*BH₃ → *BH₂ + *H on Ru(0001) predosed with chlorine to 6.9 atoms nm⁻², periodic surface cell of 1.02 square nanometres by harmonic transition-state theory on rev-vdW-DF2 (remark: this method missed its lab check on clean surfaces' barriers; the saddle has no imaginary mode on a rigid slab; any barrier to entering the layer is left out; the saddle is mainly another motion than the bond's breaking) -> decadic logarithm of the reactive sticking coefficient at 300 °C in the absence of blocking by the layer 0.0